Calculated properties

1. BaMgPdGe2 in I-4m2: DFT (r2SCAN) Ba 5p electron count per atom (filled states) 6.0, band center ε_5p − EF of occupied Ba states -13.13 eV, Pd 4d electron count per atom (filled states) 9.4, band center ε_4d − EF of occupied Pd states -2.74 eV, Ge 4s electron count per atom (filled states) 1.6, band center ε_4s − EF of occupied Ge states -8.26 eV
2. MgNi3B2 in P6422: DFT (r2SCAN) Ni 3d electron count per atom (filled states) 8.8, band center ε_3d − EF of occupied Ni states -2.62 eV, B 2p electron count per atom (filled states) 2.9, band center ε_2p − EF of occupied B states -4.78 eV